DFT results

r2SCAN+rVV10 run on ferroelectric Pca2_1 Hf0.5Zr0.5O2(001) film sandwiched between Mo(110) electrodes under short-circuit conditions, 8 cation planes thick, ordered alloy, bcc Mo strained to fit the film, abrupt single-domain model, polarization counted from cubic fluorite, with Sc in place of all the outermost cations and 1/2 O removed for each outermost cation at its top interface, at the bottom electrode (remark: this method missed its lab check; includes any change in the interface's bonding) finished: change in the electron barrier on polarization switching (pointing away from the electrode minus toward it) = -0.01 eV, effective screening length = -0.001 Å